Calculated properties

Task: estimate the hybrid DFT (HSE06) result for Ba8P2PdPt (C2/m, No. 12) (remark: doubtful: the cell may not be fully relaxed).
Answer: mixing enthalpy with respect to P2/m Ba4PtP and P2/m Ba4PdP -0.497 meV atom⁻¹